DFT results

According to HISS, a Vac_{N}-C_{Si} pair in beta-trisilicon tetranitride (on the N site with 3 Si neighbours at a mean 1.73 Å, net spin 0 μB at charge +1 and 1 μB at charge 0) (remark: such barriers missed their lab check, and real ones can be far lower) has a classical capture barrier from the configuration-coordinate curves (hole capture at charge 0) of 1.17 eV and a Marcus capture barrier (hole capture at charge 0) of 1.32 eV.